compound  space group  method  result
GaNi2Co2FeMnGe  P-4m2  r2SCAN  D_calc 8.49 g/cm^3; cohesive energy Ec 4.45 eV/atom; electronic density of states at the Fermi level N(EF) 0.46 per eV per atom
Ba3PO2N2H  C2/c  r2SCAN  formation enthalpy -1.80 eV/atom